First-principles data

According to r2SCAN, CaAgGe2 (space group Pnma) has a principal EFG component V_zz at the Ca site of -0.50 ×10²¹ V/m², a (V_xx − V_yy)/V_zz at the Ca site of 0.38, a modulus of the calcium nuclear quadrupole coupling e²Qq/h of 0.498 MHz, a highest ν_NQR(Ca) of 0.105 MHz, a principal EFG component V_zz at the Ag site of 3.40 ×10²¹ V/m² and a (V_xx − V_yy)/V_zz at the Ag site of 0.41. At the r2SCAN level, Sc3RuGe3 (space group C2/m) shows a principal EFG component V_zz at the Ru site of -3.39 ×10²¹ V/m², a (V_xx − V_yy)/V_zz at the Ru site of 0.80, a modulus of the ruthenium nuclear quadrupole coupling e²Qq/h of 37.7 MHz and a highest ν_NQR(Ru) of 10.3 MHz. According to r2SCAN, MgAgGa (space group P-6m2) has a principal EFG component V_zz at the Ga site of 8.35 ×10²¹ V/m², a (V_xx − V_yy)/V_zz at the Ga site of 0.00, a modulus of the gallium nuclear quadrupole coupling e²Qq/h of 34.5 MHz and a highest ν_NQR(Ga) of 17.3 MHz. According to r2SCAN, Rh4Ir4Pt (space group I4/mmm) has a principal EFG component V_zz at the Rh site of 0.85 ×10²¹ V/m² and a (V_xx − V_yy)/V_zz at the Rh site of 0.50. At the r2SCAN level, SrBi2Ta2O9 (strontium bismuth tantalate) (space group Aea2) shows a principal EFG component V_zz at the Sr site of -0.48 ×10²¹ V/m², a (V_xx − V_yy)/V_zz at the Sr site of 0.72, a modulus of the strontium nuclear quadrupole coupling e²Qq/h of 3.51 MHz, a highest ν_NQR(Sr) of 0.559 MHz, a principal EFG component V_zz at the Bi site of -52.9 ×10²¹ V/m² and a (V_xx − V_yy)/V_zz at the Bi site of 0.28. At the r2SCAN+rVV10 level, Fr3Ca2I7 (space group I4/mmm) shows a principal EFG component V_zz at the Ca site of -0.32 ×10²¹ V/m², a (V_xx − V_yy)/V_zz at the Ca site of 0.00, a modulus of the calcium nuclear quadrupole coupling e²Qq/h of 0.320 MHz and a highest ν_NQR(Ca) of 0.069 MHz. At the r2SCAN level, HfTi7N8 (space group Fm-3m) shows a principal EFG component V_zz at the Hf site of 0.00 ×10²¹ V/m². At the r2SCAN level, Zr6NiSb2 (space group P-62m) shows a principal EFG component V_zz at the Ni site of 6.68 ×10²¹ V/m², a (V_xx − V_yy)/V_zz at the Ni site of 0.00, a modulus of the nickel nuclear quadrupole coupling e²Qq/h of 26.2 MHz, a highest ν_NQR(Ni) of 13.1 MHz, a principal EFG component V_zz at the Sb site of 1.70 ×10²¹ V/m² and a (V_xx − V_yy)/V_zz at the Sb site of 0.00. At the r2SCAN+rVV10 level, Rb2MnSe2 (space group Ibam) shows a principal EFG component V_zz at the Rb site of -2.35 ×10²¹ V/m², a (V_xx − V_yy)/V_zz at the Rb site of 0.15, a modulus of the rubidium nuclear quadrupole coupling e²Qq/h of 7.60 MHz, a highest ν_NQR(Rb) of 3.81 MHz, a principal EFG component V_zz at the Mn site of -1.52 ×10²¹ V/m² and a (V_xx − V_yy)/V_zz at the Mn site of 0.16. According to r2SCAN+rVV10, MgAl2Se4 (space group R-3m) has a principal EFG component V_zz at the Mg site of -0.128 ×10²¹ V/m², a (V_xx − V_yy)/V_zz at the Mg site of 0.00, a modulus of the magnesium nuclear quadrupole coupling e²Qq/h of 0.617 MHz, a highest ν_NQR(Mg) of 0.185 MHz, a principal EFG component V_zz at the Al site of -2.34 ×10²¹ V/m² and a (V_xx − V_yy)/V_zz at the Al site of 0.00. At the r2SCAN+rVV10 level, RbKAs3 (space group Fmmm) shows a principal EFG component V_zz at the Rb site of 2.78 ×10²¹ V/m², a (V_xx − V_yy)/V_zz at the Rb site of 0.44, a modulus of the rubidium nuclear quadrupole coupling e²Qq/h of 8.98 MHz, a highest ν_NQR(Rb) of 4.63 MHz, a principal EFG component V_zz at the K site of 1.08 ×10²¹ V/m² and a (V_xx − V_yy)/V_zz at the K site of 0.05. At the r2SCAN level, BaCuIn2Sn (space group I4mm) shows a principal EFG component V_zz at the Ba site of 5.30 ×10²¹ V/m², a (V_xx − V_yy)/V_zz at the Ba site of 0.00, a modulus of the barium nuclear quadrupole coupling e²Qq/h of 30.3 MHz, a highest ν_NQR(Ba) of 15.1 MHz, a principal EFG component V_zz at the Cu site of -1.08 ×10²¹ V/m² and a (V_xx − V_yy)/V_zz at the Cu site of 0.00. According to r2SCAN, Ti4CuGaN2 (space group P-6m2) has a principal EFG component V_zz at the Cu site of -6.71 ×10²¹ V/m², a (V_xx − V_yy)/V_zz at the Cu site of 0.00, a modulus of the copper nuclear quadrupole coupling e²Qq/h of 35.7 MHz, a highest ν_NQR(Cu) of 17.8 MHz, a principal EFG component V_zz at the Ga site of -14.4 ×10²¹ V/m² and a (V_xx − V_yy)/V_zz at the Ga site of 0.00. According to r2SCAN+rVV10, KAgScCl5 (space group C2/c) has a principal EFG component V_zz at the K site of -1.88 ×10²¹ V/m², a (V_xx − V_yy)/V_zz at the K site of 0.40, a modulus of the potassium nuclear quadrupole coupling e²Qq/h of 2.74 MHz, a highest ν_NQR(K) of 1.41 MHz, a principal EFG component V_zz at the Ag site of 5.65 ×10²¹ V/m² and a (V_xx − V_yy)/V_zz at the Ag site of 0.62. At the r2SCAN+rVV10 level, Fr2SnP2 (space group Ibam) shows a principal EFG component V_zz at the Fr site of -15.8 ×10²¹ V/m², a (V_xx − V_yy)/V_zz at the Fr site of 1, a principal EFG component V_zz at the Sn site of -2.22 ×10²¹ V/m², a (V_xx − V_yy)/V_zz at the Sn site of 0.00, a principal EFG component V_zz at the P site of -8.13 ×10²¹ V/m² and a (V_xx − V_yy)/V_zz at the P site of 0.70. According to r2SCAN+rVV10, BaGa2SnSe6 (space group C2/c) has a principal EFG component V_zz at the Ba site of 8.57 ×10²¹ V/m², a (V_xx − V_yy)/V_zz at the Ba site of 0.72, a modulus of the barium nuclear quadrupole coupling e²Qq/h of 48.9 MHz, a highest ν_NQR(Ba) of 26.5 MHz, a principal EFG component V_zz at the Ga site of -3.83 ×10²¹ V/m² and a (V_xx − V_yy)/V_zz at the Ga site of 0.32.